When Ba3Ge4Si2 (C2/m) is calculated with r²SCAN (remark: metallic, and in good metals electrons carry most of the heat), the ratio of bulk modulus to shear modulus is 1.54, the longitudinal speed of sound is 4.04 km s⁻¹, the S-wave velocity VS is 2.38 km s⁻¹, the average acoustic velocity is 2.64 km s⁻¹, the characteristic Debye temperature Θ is 259 K and the glass limit of κ_lat is 0.53 W m-1 K-1.
We ran r2SCAN+U on LaNi2O8Sr3 (Amm2) (remark: metallic, and in good metals electrons carry most of the heat) and found that its ratio of bulk modulus to shear modulus is 1.72, its longitudinal speed of sound is 6.31 km s⁻¹, its S-wave velocity VS is 3.61 km s⁻¹, its average acoustic velocity is 4.01 km s⁻¹, its characteristic Debye temperature Θ is 510 K and its glass limit of κ_lat is 1.4 W m-1 K-1.
When IrNi4Pt3 (C2/m) is calculated with r²SCAN (remark: metallic, and in good metals electrons carry most of the heat), the ratio of bulk modulus to shear modulus is 2.29, the longitudinal speed of sound is 4.87 km s⁻¹, the S-wave velocity VS is 2.56 km s⁻¹, the average acoustic velocity is 2.86 km s⁻¹, the characteristic Debye temperature Θ is 363 K and the glass limit of κ_lat is 1.0 W m-1 K-1.
When CaLa5Zn4 (P4/mmm) is calculated with r²SCAN (remark: metallic, and in good metals electrons carry most of the heat), the ratio of bulk modulus to shear modulus is 1.79, the longitudinal speed of sound is 3.33 km s⁻¹, the S-wave velocity VS is 1.88 km s⁻¹, the average acoustic velocity is 2.09 km s⁻¹, the characteristic Debye temperature Θ is 202 K and the glass limit of κ_lat is 0.41 W m-1 K-1.
When BO3Sb (Cc) is calculated with r2SCAN+rVV10, the ratio of bulk modulus to shear modulus is 1.47, the longitudinal speed of sound is 3.88 km s⁻¹, the S-wave velocity VS is 2.32 km s⁻¹, the average acoustic velocity is 2.56 km s⁻¹, the characteristic Debye temperature Θ is 319 K and the glass limit of κ_lat is 0.83 W m-1 K-1.
When V2Ir9Zn (P4/mmm) is calculated with r²SCAN (remark: metallic, and in good metals electrons carry most of the heat), the ratio of bulk modulus to shear modulus is 1.89, the longitudinal speed of sound is 5.40 km s⁻¹, the S-wave velocity VS is 3.01 km s⁻¹, the average acoustic velocity is 3.35 km s⁻¹, the characteristic Debye temperature Θ is 415 K and the glass limit of κ_lat is 1.1 W m-1 K-1.
We ran r²SCAN on CuSeO3·2H2O (P212121) and found that its ratio of bulk modulus to shear modulus is 2.72, its longitudinal speed of sound is 4.63 km s⁻¹, its S-wave velocity VS is 2.30 km s⁻¹, its average acoustic velocity is 2.58 km s⁻¹, its characteristic Debye temperature Θ is 355 K and its glass limit of κ_lat is 1.1 W m-1 K-1.
When Ag12Au3Sn (P4/mmm) is calculated with r²SCAN (remark: metallic, and in good metals electrons carry most of the heat), the ratio of bulk modulus to shear modulus is 4.23, the longitudinal speed of sound is 3.45 km s⁻¹, the S-wave velocity VS is 1.46 km s⁻¹, the average acoustic velocity is 1.65 km s⁻¹, the characteristic Debye temperature Θ is 189 K and the glass limit of κ_lat is 0.52 W m-1 K-1.
When Ba10O3Sb4 (I4/mmm) is calculated with r2SCAN+rVV10 (remark: metallic, and in good metals electrons carry most of the heat), the ratio of bulk modulus to shear modulus is 1.87, the longitudinal speed of sound is 3.57 km s⁻¹, the S-wave velocity VS is 2.00 km s⁻¹, the average acoustic velocity is 2.22 km s⁻¹, the characteristic Debye temperature Θ is 206 K and the glass limit of κ_lat is 0.41 W m-1 K-1.
When Al3BaPt (I4mm) is calculated with r²SCAN (remark: metallic, and in good metals electrons carry most of the heat), the ratio of bulk modulus to shear modulus is 1.98, the longitudinal speed of sound is 4.46 km s⁻¹, the S-wave velocity VS is 2.45 km s⁻¹, the average acoustic velocity is 2.73 km s⁻¹, the characteristic Debye temperature Θ is 289 K and the glass limit of κ_lat is 0.66 W m-1 K-1.
We ran r²SCAN on InNb3O9 (P2_1) and found that its ratio of bulk modulus to shear modulus is 2.16, its longitudinal speed of sound is 5.13 km s⁻¹, its S-wave velocity VS is 2.74 km s⁻¹, its average acoustic velocity is 3.06 km s⁻¹, its characteristic Debye temperature Θ is 397 K and its glass limit of κ_lat is 1.1 W m-1 K-1.
We ran r2SCAN+rVV10 on CuLaSe3Sr (Cmcm) and found that its ratio of bulk modulus to shear modulus is 3.54, its longitudinal speed of sound is 3.46 km s⁻¹, its S-wave velocity VS is 1.57 km s⁻¹, its average acoustic velocity is 1.77 km s⁻¹, its characteristic Debye temperature Θ is 177 K and its glass limit of κ_lat is 0.42 W m-1 K-1.